DFT results

r2SCAN+rVV10 run on C₁₀H₈ in P2₁/c, at 1 gigapascals finished: electron band mass = 2.73 mₑ
PET-MAD-S 1.6 (machine-learned potential) run on Ag₃AuZn in P1 finished: shear sound speed (polycrystalline) = 1.422 km s⁻¹, Debye temperature Θ_D from the average sound velocity = 186.6 K
HSE run on Bi₃Cd₄Cs in P4/mmm, uniaxial strain ∥ [110]: +2.4%, transverse dimensions constant finished: density of electronic states g(E) within roughly 0.2 eV on either side of the Fermi level = 0.076 states/eV per atom
PBEsol+D3(BJ) run on C18H12CuS12 in P-1, +0.75% biaxial strain in the (010) plane finished: density of electronic states g(E) within roughly 0.4 eV on either side of the Fermi level = 0.139 states/eV per atom